Simulation summary

With optB88-vdW//rev-vdW-DF2, we obtain for H* on Si-terminated NbSi2(10-12) with Cl preadsorbed at a coverage of 9.1 nm⁻² (1.53 nm² cell) (remark: the same calculation in rev-vdW-DF2 missed its lab check on clean surfaces; the surface itself rearranges; the layer rearranges into a lower form than its reference; the layer has a lower arrangement that the search missed; the search may have missed a lower arrangement of the layer; may include a further rebuilding of the surface) an E_f [reference species: H2(g)] of -0.17 eV and a coverage-induced change in adsorption energy from the clean surface (positive if weaker) of 0.25 eV. Calculations on Si adatom on Ir(211) precovered with 3.7 Si atoms per nm² (1.09 nm² cell) with optB88-vdW//rev-vdW-DF2 (remark: the same calculation in rev-vdW-DF2 missed its lab check on clean surfaces) yield a formation energy (reference species: SiH4(g), H2(g)) of -1.25 eV and a coverage-induced change in adsorption energy from the clean surface (positive if weaker) of 0.99 eV.